compound	symmetry	method	mean Bader effective charge QB of Mo [e]	mean Bader effective charge QB of Cr [e]	mean Bader effective charge QB of B [e]
orthorhombic B4CrMo3	Imm2	DFT-r2SCAN	0.73	0.91	-0.77